compound, space group, case, functional, result
NbO2, No. 141, at 3 GPa, GGA-PBEsol, electronic density of states near the Fermi level (within about 0.2 eV) 0.250 states/eV per atom
ordered Al0.5Ga0.5As0.5P0.5, No. 25, "+2.4% biaxial strain in the (010) plane, other dimensions held", r2SCAN meta-GGA, reciprocal of the direction-averaged inverse hole effective mass 0.235 mₑ; strain energy per atom 14.88 meV per atom; mean in-plane stress (negative in compression) 4.367 GPa